Simulation summary

compound & symmetry & case & functional & remark & result \\
\hline
Ga on Sn's site beside a vacancy of S in free-standing monolayer 1T-SnS2 & - & - & HSE06 hybrid DFT & such values missed their lab check & trap level E$_t$ − E$_v$ (0/1+) 1.85 eV; trap depth E$_c$ − E$_t$ (0/1+) 0.68 eV; ε(+1/0) − E$_{vac}$ -5.60 eV; trap level E$_t$ − E$_v$ (1-/0) 2.12 eV; trap depth E$_c$ − E$_t$ (1-/0) 0.40 eV; ε(0/-1) − E$_{vac}$ -5.32 eV \\
Ge4SeS3 & P-1 & Hf on Ge's site, an ordered alloy, on the 2i site with 3 S neighbours at a mean 2.44 Å & DD-RSH-CAM & spin-orbit coupling matters here, and is left out; a less sure level; less sure for a partly filled d or f shell & trap level E$_t$ − E$_v$ (1+/2+) 0.85 eV; trap depth E$_c$ − E$_t$ (1+/2+) 0.72 eV; trap level E$_t$ − E$_v$ (0/1+) 1.13 eV; trap depth E$_c$ − E$_t$ (0/1+) 0.44 eV \\